Simulation summary

compound  space group  system  method  remark  result
B2 Ca1 Pt6  P6/mmm, #191  (10-11) face, slab thickness = 3.6 Å  DFT-r2SCAN  -  γ_surf 1.73 J/m^2
Bi1 S1 Sb1 Te2  Cm, #8  2D sheet, 1L  HSE06@PBE  -  calculated direct band gap 1.459 eV
Ti2TaNbC4  P4mm  (110) surface, 8.8 Å film  DFT-r2SCAN  -  density of states within about 0.2 eV of the Fermi energy 0.201 states/eV per atom
PoSe3  Im-3m  (001) surface, 14.7 Å film  HSE12s  doubtful: it includes the strain energy of another functional's geometry  γ_surf 0.10 J/m^2
InGaTe2  P3m1  sheet, 2 layers  PBEsol+D3  doubtful  IP 4.74 eV
Co1 Si1 Ta4  I422, #97  (100) face, slab thickness = 12.2 Å  DFT-r2SCAN  -  γ_surf 3.31 J/m^2
In2 Te1  P-3m1, #164  (0001) face, slab thickness = 5.5 Å  DFT (LDA)  -  γ_surf 0.48 J/m^2
Au4AgZn2Al  R-3m  neutral Al-on-Ag antisite, 32-atom cell  HISS  -  density of states within about 0.4 eV of the Fermi energy 0.203 states/eV per atom
Hf3 Mn1 N1  Cmcm, #63  (110) face, slab thickness = 6.2 Å  DFT-PBEsol  -  magnetic moment per atom 0.24 μ_B/atom
Bi1 F1 O2 Pb1  P2_1/m, #11  -  SevenNet-l3i5 (machine-learned potential)  -  Hill-averaged shear modulus G_H 17.51 GPa; aggregate Young's modulus Y (VRH) 46.83 GPa; ν (Hill average) 0.337; longitudinal acoustic velocity (polycrystalline average) 2.954 km/s; transverse sound velocity v_t of the polycrystalline aggregate 1.464 km/s; Debye characteristic temperature from elastic data 183.4 K
Ni7 P4 Sc3  C2/m, #12  Pt_Ni center (site 2 of 4), substitution level 1/14  optB88-vdW  doubtful: it includes the strain energy of another functional's geometry  ΔE_sub 0.20 eV
Nb2 Ti5  C2/c, #15  (001) face, slab thickness = 8.0 Å  DFT-HSE06  -  calculated E_g 0.00 eV
As2 Zn1  P4_32_12, #96  (001) face, slab thickness = 4.8 Å  HSE06+BSE  -  E_B of the lowest-lying direct exciton 0.790 eV; spectral position of the lowest-energy bright exciton 1.521 eV
Ca5 Ir3 O12  P-62m, #189  P_O center (5-fold site), substitution level 1/24  DFT-PBEsol  doubtful: the average over energy may be far from the value at the Fermi level itself, and can even change the other way  density of states within about 0.4 eV of the Fermi energy 0.529 states/eV per atom
WTiSi3C5  P3m1  neutral C vacancy (next to 1 Si and 3 Ti), 40-atom cell  r2SCAN+SOC  -  density of states within about 0.4 eV of the Fermi energy 0.308 states/eV per atom
B1 Ni2  I4/mcm, #140  S_B center, substitution level 1/8  MS-B86bl  -  density of states within about 0.4 eV of the Fermi energy 0.589 states/eV per atom
Ag2 Au9 Sn1  P4/mmm, #123  Sn_Au[0] center (site 3 of 4), 24-atom host supercell  DFT-PBEsol  -  density of states within about 0.4 eV of the Fermi energy 0.302 states/eV per atom
Au6 Ga1 Mg5  Immm, #71  -  DFT-r2SCAN  -  cell volume per atom 17.3 Å^3/atom
Cl3 Rh1 Te6  R-3c, #167  -  RS-DDH  -  calculated maximum gap around the Fermi energy 1.721 eV; calculated energy of the lowest unoccupied state relative to the highest occupied state 1.721 eV
NiGe  -  (10-10) film, about 10 Å thick, with Co for the outermost Ni  DFT (LDA)  -  density of states within about 0.2 eV of the Fermi energy 0.753 states/eV per atom
TiMo4  R-3m  (0001) surface, 13.6 Å film  optB86b-vdW  doubtful: it includes the strain energy of another functional's geometry  γ_surf 3.16 J/m^2
Cu1 La1 Pd1 Sn2  P2_1/m, #11  (010) face, slab thickness = 11.1 Å  AM05  -  density of states within about 0.2 eV of the Fermi energy 0.567 states/eV per atom
Ag3 Au1  C2/m, #12  Vac_Ag[0] center (next to 8 Ag and 4 Au), Ag-rich environment, 36 atoms per supercell  DFT-r2SCAN  -  ΔE_f 0.80 eV
Ir3Rh5  P4/mmm  (110) surface, 5.7 Å film  DFT-PBEsol  -  γ_surf 3.01 J/m^2